Computed values

| compound | space group | functional | result |
|---|---|---|---|
| yttrium nickel manganite | C2/m, #12 | r2SCAN+U | formation energy per atom -2.81 eV per atom |
| Ca4Pd3Cu intermetallic | Pmm2, #25 | r²SCAN | formation energy per atom -0.55 eV per atom |
| Tl3BaMn2F9 | P-3m1 | r2SCAN+U | magnitude of the Mn spin magnetic moment with spin-orbit coupling 4.18 μ_B |
| NaTl3MnCl6 | R-3c | r2SCAN+U+rVV10 | Weiss temperature θ_W -1.5 K |
| bismuth magnesium titanate | R3, #146 | r²SCAN | Bi 6s electron count per atom (filled states) 1.8; bismuth 6s band centre (filled states only, valence band top at zero) -8.16 eV; Bi 6p electron count per atom (filled states) 1.3; bismuth 6p band centre (filled states only, valence band top at zero) -3.60 eV; Ti 3d electron count per atom (filled states) 2.0; titanium 3d band centre (filled states only, valence band top at zero) -3.24 eV |
| Pd2PtZn2 | Cmmm | r²SCAN | density of states at the Fermi energy 0.25 per eV per atom |
| CaLa8Ir4 intermetallic | C2/m, #12 | r²SCAN | formation energy per atom -0.62 eV per atom |
| ordered MnCo2Ga0.5Al0.5 | P4/mmm, #123 | r²SCAN | dip position in the reflection spectrum 720 nm; reflectance at the dip minimum 43 % |